Computed values

orthorhombic La2Pd2Au (space group Cmmm, orthorhombic) was studied in r2SCAN, where its modulus of the palladium nuclear quadrupole coupling e²Qq/h equals 241 MHz and its highest zero-field quadrupole resonance frequency of the Pd nuclei equals 64.3 MHz.

Within r2SCAN, rhombohedral HfTi4Ta3N8 (space group R-3m, rhombohedral) is found to have a modulus of the tantalum nuclear quadrupole coupling e²Qq/h of 177 MHz and a highest zero-field quadrupole resonance frequency of the Ta nuclei of 37.5 MHz.